{"compound": "bare Ru(0001)", "system": "reaction Hf(MeCp)2Me2 → C14H19Hf* + H* (by C-H scission; Hf(MeCp)2Me2 = dimethylbis(methylcyclopentadienyl)hafnium), 1.57 nm² cell, gas at 10 Pa", "method": "transition-state theory on optB88-vdW//r2SCAN+rVV10", "remark": "r2SCAN+rVV10 missed its lab check on sticking probabilities; a higher saddle may lie on the way; a lower path may exist; assumes that the H is carried off; the adsorbed molecule has a nearly broken bond; with estimated vibrations", "log10 of the net rate per site in s⁻¹ at 150 °C, ignoring competing reactions": 4.1, "log10 of the net rate per site in s⁻¹ at 250 °C, ignoring competing reactions": 4.1, "log10 of the net rate per site in s⁻¹ at 350 °C, ignoring competing reactions": 4.0, "log10 of the net rate per site in s⁻¹ at 450 °C, ignoring competing reactions": 4.0}